Simulation summary

Q: What does vdW-DF2 give for a neutral Cu vacancy in Cs2RbK2CuSb2 (R-3m) (32-atom cell)?
A: The net spin moment of the cell is 0.989 μB and the largest spin moment on one atom is 0.122 μB.

Q: What does HSEsol give for a neutral vacant Rb site (VRb) in monoclinic RbAlS$_2$ (C2, No. 5) (calculated in a cell of 32 atoms) (remark: doubtful)?
A: The net spin moment of the cell is 1 μB.

Task: estimate the vdW-DF-cx result for a N dopant on an O site (NO) (next to 1 H and 1 S) in cobaltkieserite (H$_2$CoSO$_5$) (dopant: N, 10%) (remark: doubtful: the moment doesn't fit the electron count, so bands are partly filled on this k-mesh).
Answer: net spin moment of the cell 6.837 μB and largest spin moment on one atom 2.706 μB

Task: estimate the r2SCAN result for a Cu dopant on a Mg site (CuMg) in wolframite-type MgWO$_4$ (1 of 4 replaced).
Answer: net spin moment of the cell 1 μB and largest spin moment on one atom 0.723 μB

Task: estimate the TM result for a La dopant on a Ba site (LaBa) in rhombohedral Ba$_3$NiO$_4$ (R$\bar{3}$c, No. 167) (1 of 12 replaced) (remark: doubtful).
Answer: net spin moment of the cell 1 μB and largest spin moment on one atom 1.335 μB

Q: What does r2SCAN give for a Ni dopant on a Ga site (NiGa) in InGaO$_3$ II (1 of 8 replaced)?
A: The net spin moment of the cell is 1 μB and the largest spin moment on one atom is 0.797 μB.

Q: What does PBEsol give for a Fe dopant on a Mn site (FeMn) in ilmenite-type NaMnCl$_3$ (1 of 6 replaced)?
A: The net spin moment of the cell is 29 μB and the largest spin moment on one atom is 4.424 μB.

Task: estimate the rVV10 result for a P dopant on a S site (PS) (site 1 of 3) in trigonal In$_5$Ga$_3$Se$_5$S$_3$ (P3m1, No. 156) (1 of 9 replaced) (remark: doubtful).
Answer: net spin moment of the cell 0.125 μB and largest spin moment on one atom 0.037 μB

Task: estimate the mBJ result for Te substituting for I (site 1 of 2) in Na2GaI3 (C2/m) (1 in 15).
Answer: net spin moment of the cell 1 μB and largest spin moment on one atom 0.173 μB

Q: What does HISS give for a neutral In antisite on the Fe site (InFe) in tetragonal FeIn$_2$O$_4$ (I4$_1$/amd, No. 141) (calculated in a cell of 28 atoms)?
A: The net spin moment of the cell is 11.92 μB and the largest spin moment on one atom is 3.548 μB.

Q: What does PBEsol+U+SOC give for a Fe dopant on a vanadium site ($\mathrm{Fe_{V}}$) (10-fold site) in orthorhombic SrV$_3$O$_7$ (Pmmn, No. 59) (dopant: Fe, 16.7%)?
A: The net spin moment of the cell is 9.001 μB, the largest spin moment on one atom is 4.085 μB and the largest orbital moment on one atom, in size is 0.022 μB.

Q: What does PBEsol+D3 give for P substituting for Se (site 2 of 5) in In7GaTe3Se5 (P3m1) (1 in 15) (remark: doubtful)?
A: The net spin moment of the cell is 0.470 μB and the largest spin moment on one atom is 0.049 μB.

Task: estimate the r2SCAN result for a vanadium dopant on a Mo site in γ-Na$_2$MoO$_4$ (1 of 4 replaced).
Answer: net spin moment of the cell 1 μB and largest spin moment on one atom 0.241 μB

Task: estimate the r2SCAN+rVV10 result for a Ni dopant on a Ta site (NiTa) (site 1 of 2) in triclinic BiTaO$_4$ (1 of 4 replaced).
Answer: net spin moment of the cell 1 μB and largest spin moment on one atom 0.260 μB

Q: What does r2SCAN give for a neutral Rb vacancy in Rb2TiBr6 (Fm-3m) (36-atom cell) (remark: doubtful)?
A: The net spin moment of the cell is 1 μB.

Q: What does r2SCAN give for a Lu dopant on a Pt site (LuPt) in half-Heusler TiPtGe (F$\bar{4}$3m, No. 216) (dopant: Lu, 25%) (remark: doubtful: the cell's symmetry or starting geometry may have kept it from a lower structure)?
A: The net spin moment of the cell is 1 μB and the largest spin moment on one atom is 0.194 μB.

Q: What does v2-sregTM give for a neutral vacant F site (VF) in trigonal RbLiSiF$_6$ (P312, No. 149) (calculated in a cell of 27 atoms)?
A: The net spin moment of the cell is 1.005 μB and the largest spin moment on one atom is 0.208 μB.

Task: estimate the LDA result for a neutral N interstitial ($\mathrm{N_{i}}$) in rhombohedral CsCdN$_3$O$_6$ (R3, No. 146) (calculated in a cell of 33 atoms).
Answer: net spin moment of the cell 1 μB and largest spin moment on one atom 0.280 μB

Q: What does r2SCAN give for a Hf dopant on a Ni site (HfNi) in wolframite-type NiMoO$_4$ (1 of 4 replaced) (remark: not the ground state)?
A: The net spin moment of the cell is 4 μB and the largest spin moment on one atom is 1.589 μB.

Q: What does PBEsol give for Pb substituting for Li in Li2EuGeS4 (I-42m) (1 in 8)?
A: The net spin moment of the cell is 27.05 μB and the largest spin moment on one atom is 6.801 μB.

Q: What does PBEsol give for Cl substituting for O (2-fold site) in K3YV2O8 (P-3m1) (4.17% Cl)?
A: The net spin moment of the cell is 1.002 μB and the largest spin moment on one atom is 0.799 μB.

Q: What does PBEsol give for Sb substituting for Zn (site 4 of 5) in MgHg2Zn5S8 (P3m1) (1 in 15) (remark: doubtful: the moment doesn't fit the electron count, so bands are partly filled on this k-mesh)?
A: The net spin moment of the cell is 0.875 μB and the largest spin moment on one atom is 0.232 μB.

Q: What does TM give for rhombohedral Co$_{25}$Pb$_2$ (R$\bar{3}$m, No. 166) (far configuration) (remark: doubtful)?
A: The net spin moment of the cell is 41.24 μB.

Q: What does r2SCAN give for Pd substituting for Cu (next to 12 Co, 3 Cu and 1 Nb) in TiNbCo8Cu2 (Cm) (1 in 6) (remark: doubtful: two programs disagree under PBEsol)?
A: The net spin moment of the cell is 35.61 μB.